Crystal	System	Theory	Remark	C_Q (e²qQ/h) of ¹⁷O [MHz]
amorphous oxide of Ga and Zn in the atomic ratio 1:1	O atom (bonded to 2 Ga and 1 Zn; 2.82 Å from the defect) at interstitial H (charge +1; as a hydroxyl; nearest metals Ga at 2.4 Å, Zn at 2.6 Å, Zn at 2.9 Å, Ga at 3.2 Å and Zn at 3.2 Å)	LAK on r²SCAN geometries	such values missed their lab check; a learned potential made the glass; includes a lasting rearrangement of the glass	5.16
amorphous In-Zn oxide (In:Zn = 2:1)	O atom (bonded to 2 In and 1 Zn; 3.17 Å from the defect) at interstitial H (charge -1; as H on metal; nearest metals In at 1.8 Å, In at 1.9 Å, In at 3.0 Å, In at 3.4 Å and Zn at 3.7 Å)	LAK on r²SCAN geometries	such values missed their lab check; a learned potential made the glass; usually not the lowest form at this charge; includes a lasting rearrangement of the glass	4.15